formula & system & functional & remark & result \\
\hline
Si-substituted NiAl(100) (Al-terminated, one Al → Si, site depth 2.9 Å) & - & rev-vdW-DF2 & this method missed its lab check on pure metals; the clean slab may be magnetic & substitution energy (Si taken from solid Si, Al returned to solid Al) 0.51 eV \\
W in place of one Nb atom 3.3 Å below the Si-terminated NbSi2(10-12) surface & - & rev-vdW-DF2 & this method missed its lab check on pure metals & substitution energy (W taken from solid W, Nb returned to solid Nb) 0.73 eV; segregation energy (from the like site 4.1 Å deep, negative if this site is favored) -0.02 eV \\
stepped Ru(10-15) slab with one W-for-Ru substitution in its topmost atomic plane & - & RPBE on rescaled rev-vdW-DF2 geometries & the same calculation in rev-vdW-DF2 missed its lab check on pure metals & substitution energy (W taken from solid W, Ru returned to solid Ru) 0.10 eV; segregation energy (from the like site 3.9 Å deep, negative if this site is favored) 0.45 eV \\
I_Ru in RuAl(110) (Al/Ru-terminated, site depth 4.2 Å) & - & BEEF-vdW on rescaled rev-vdW-DF2 geometries & the same calculation in rev-vdW-DF2 missed its lab check on pure metals & substitution energy (I taken from gaseous HI minus ½ H2, Ru returned to solid Ru) 4.04 eV \\
Ga in place of one Si atom 0.6 Å below the Si-terminated hexagonal MoSi2(10-11) surface & - & r2SCAN+rVV10 on rescaled rev-vdW-DF2 geometries & the same calculation in rev-vdW-DF2 missed its lab check on pure metals & substitution energy (Ga taken from gaseous GaH3 minus 3/2 H2, Si returned to solid Si) -1.54 eV; segregation energy (from the like site 4.5 Å deep, negative if this site is favored) -0.46 eV \\
substitutional Rh on one Si site 3.1 Å below the Si-terminated C54-TiSi₂(111) surface & lattice constants ordered a < b < c & BEEF-vdW on rescaled rev-vdW-DF2 geometries & the same calculation in rev-vdW-DF2 missed its lab check on pure metals; the clean surface is partly reconstructed & substitution energy (Rh taken from solid Rh, Si returned to solid Si) 0.21 eV; segregation energy (from the like site 4.4 Å deep, negative if this site is favored) -0.31 eV \\
Ti in place of one Ni atom 1.7 Å below the ferromagnetic Ni(100) surface & - & r2SCAN+rVV10 on rescaled rev-vdW-DF2 geometries & the same calculation in rev-vdW-DF2 missed its lab check on pure metals & substitution energy (Ti taken from solid Ti, Ni returned to ferromagnetic solid Ni) -1.38 eV; segregation energy (from the like site 5.2 Å deep, negative if this site is favored) -0.13 eV \\
Ni in place of one Al atom in the top plane of the Al(111) surface & - & rev-vdW-DF2 & this method missed its lab check on pure metals & substitution energy (Ni taken from ferromagnetic solid Ni, Al returned to solid Al) -0.54 eV; segregation energy (from the like site 4.7 Å deep, negative if this site is favored) 0.17 eV \\
oxygen replacing one tantalum atom 0.6 Å below the nitrogen-terminated (10-11) face of ε-phase TaN & O displaced from the lattice site after relaxation & r2SCAN+rVV10 on rescaled rev-vdW-DF2 geometries & the same calculation in rev-vdW-DF2 missed its lab check on pure metals; metastable, as the impurity lies over 1 eV lower away from the site & substitution energy (O taken from gaseous H2O minus H2, Ta returned to solid Ta) 1.17 eV \\
C_Rh in the outermost atomic layer of Rh(100) & C displaced from the lattice site after relaxation & r2SCAN+rVV10 on rescaled rev-vdW-DF2 geometries & the same calculation in rev-vdW-DF2 missed its lab check on pure metals & substitution energy (C taken from gaseous CH4 minus 2 H2, Rh returned to solid Rh) 1.66 eV; segregation energy (from the like site 3.7 Å deep, negative if this site is favored) -2.11 eV \\
As in place of one Si atom 3.1 Å below the Si-terminated PtSi(011) surface & axes b < a < c & r2SCAN+rVV10 on rescaled rev-vdW-DF2 geometries & the same calculation in rev-vdW-DF2 missed its lab check on pure metals & substitution energy (As taken from gaseous AsH3 minus 3/2 H2, Si returned to solid Si) 0.76 eV; segregation energy (from the like site 5.1 Å deep, negative if this site is favored) 0.15 eV \\
O substituting for one Si atom in the top layer of the Ni/Si-terminated NiSi(010) surface & unit cell with b < a < c, O leaves the site during geometry optimization & RPBE on rescaled rev-vdW-DF2 geometries & the same calculation in rev-vdW-DF2 missed its lab check on pure metals; a host atom moved far off its site & substitution energy (O taken from gaseous H2O minus H2, Si returned to solid Si) 0.97 eV; segregation energy (from the like site 5.0 Å deep, negative if this site is favored) -2.34 eV \\
substitutional Ni at a site 1.2 Å below the Cu(110) surface & - & rev-vdW-DF2 & this method missed its lab check on pure metals & substitution energy (Ni taken from ferromagnetic solid Ni, Cu returned to solid Cu) 0.04 eV; segregation energy (from the like site 3.7 Å deep, negative if this site is favored) 0.09 eV \\
substitutional Sn at a site 5.2 Å below the Mo(111) surface & - & r2SCAN+rVV10 on rescaled rev-vdW-DF2 geometries & the same calculation in rev-vdW-DF2 missed its lab check on pure metals & substitution energy (Sn taken from solid α-Sn, Mo returned to solid Mo) 1.02 eV \\
W-substituted Al₃Ti(110) (Al-terminated, one Al → W, site depth 1.1 Å) & - & BEEF-vdW on rescaled rev-vdW-DF2 geometries & the same calculation in rev-vdW-DF2 missed its lab check on pure metals & substitution energy (W taken from solid W, Al returned to solid Al) 0.93 eV; segregation energy (from the like site 4.0 Å deep, negative if this site is favored) -0.18 eV \\
γ-TiAl(110) slab with one N-for-Al substitution 2.7 Å from its Al-terminated surface & Miller indices refer to the four-atom cell, N relaxes away from the lattice site & rev-vdW-DF2 & this method missed its lab check on pure metals; metastable, as a structure with a displaced host atom lies lower & substitution energy (N taken from gaseous NH3 minus 3/2 H2, Al returned to solid Al) 0.54 eV; segregation energy (from the like site 5.5 Å deep, negative if this site is favored) -0.14 eV \\
Ti-substituted NiSi₂(111) (Si-terminated, one Si → Ti, site depth 1.4 Å) & - & BEEF-vdW on rescaled rev-vdW-DF2 geometries & the same calculation in rev-vdW-DF2 missed its lab check on pure metals & substitution energy (Ti taken from solid Ti, Si returned to solid Si) -0.11 eV; segregation energy (from the like site 4.6 Å deep, negative if this site is favored) 0.39 eV \\
Sn in place of one Si atom 3.1 Å below the Ni-terminated δ-Ni2Si(100) surface & axes b < a < c & rev-vdW-DF2 & this method missed its lab check on pure metals; the clean slab may be magnetic & substitution energy (Sn taken from solid α-Sn, Si returned to solid Si) 1.73 eV \\
Zn in place of one Co atom 1.9 Å below the ferromagnetic Co(0001) surface & - & rev-vdW-DF2 & this method missed its lab check on pure metals & substitution energy (Zn taken from solid Zn, Co returned to ferromagnetic solid Co) 0.25 eV; segregation energy (from the like site 4.0 Å deep, negative if this site is favored) 0.10 eV \\
As in place of one Si atom 0.5 Å below the Si-terminated tetragonal WSi2(112) surface & - & r2SCAN+rVV10 on rescaled rev-vdW-DF2 geometries & the same calculation in rev-vdW-DF2 missed its lab check on pure metals & substitution energy (As taken from gaseous AsH3 minus 3/2 H2, Si returned to solid Si) -0.95 eV; segregation energy (from the like site 4.4 Å deep, negative if this site is favored) -1.10 eV \\
Ta in place of one Si atom in the top plane of the Si-terminated CoSi2(111) surface & Ta relaxes off the site & BEEF-vdW on rescaled rev-vdW-DF2 geometries & the same calculation in rev-vdW-DF2 missed its lab check on pure metals; the thin clean slab is slightly more stable with its upper planes slid & substitution energy (Ta taken from solid Ta, Si returned to solid Si) 0.70 eV; segregation energy (from the like site 6.1 Å deep, negative if this site is favored) 0.13 eV \\
Pt_Si in CoSi(100) (Co/Si-terminated, site depth 0.6 Å) & - & r2SCAN+rVV10 on rescaled rev-vdW-DF2 geometries & the same calculation in rev-vdW-DF2 missed its lab check on pure metals; the slab may have a lower magnetic state; the clean slab may be magnetic & substitution energy (Pt taken from solid Pt, Si returned to solid Si) 1.73 eV \\
Ag_Sc in Al₃Sc(111) (Al/Sc-terminated, site depth 0.2 Å) & - & RPBE on rescaled rev-vdW-DF2 geometries & the same calculation in rev-vdW-DF2 missed its lab check on pure metals & substitution energy (Ag taken from solid Ag, Sc returned to solid Sc) 1.61 eV; segregation energy (from the like site 4.9 Å deep, negative if this site is favored) -0.93 eV \\
substitutional Ru on the Ti site in amorphous TiB₂ & mean value over the sites sampled & r2SCAN meta-GGA & not checked against measurements; a learned potential made the glass & substitution energy (against bulk Ru and bulk Ti) 1.23 eV \\
S in place of one Ta atom 4.0 Å below the Al-terminated Al3Ta(110) surface & S relaxes off the site & r2SCAN+rVV10 on rescaled rev-vdW-DF2 geometries & the same calculation in rev-vdW-DF2 missed its lab check on pure metals & substitution energy (S taken from gaseous H2S minus H2, Ta returned to solid Ta) 1.87 eV \\
Ti substituting for one Ir atom 4.6 Å beneath the stepped Ir(211) surface & - & RPBE on rescaled rev-vdW-DF2 geometries & the same calculation in rev-vdW-DF2 missed its lab check on pure metals & substitution energy (Ti taken from solid Ti, Ir returned to solid Ir) -2.42 eV \\